Task: estimate the PBE0-D3(BJ)//ωB97X-D3(BJ) result for Cl atom loss from gaseous CHFCl₂ to form CHFCl (remark: not checked against measurements).
Answer: bond dissociation energy (BDE) at 0 K 3.35 eV